Compound; Symmetry; Case; Theory; Remark; Result
CuO (cupric oxide); P4_2/mmc; N substituting for O (N_O), 25% N-doped; DFT (LDA); -; average DOS within approximately ±0.4 eV of the Fermi level 0.446 states/eV per atom
HfZrN2; P4/mmm; -; DFT-PBE; -; "average DOS within approximately ±0.2 eV of the Fermi level 0.309 states/eV per atom; average Fermi velocity 10.08 10⁵ m/s"
NbS2 (niobium disulfide); R-3m; nanosheet, 4L; PBE+D3(BJ); -; "mean distance to the closest neighbouring atom 2.467 angstrom; out-of-plane distance between the outermost atoms 20.97 angstrom; avg. interlayer spacing 5.952 angstrom"
CsSrCl3; Cmcm; -; DFT-PBEsol; doubtful: it includes the strain energy of another functional's geometry; enthalpy of formation -2.33 eV per atom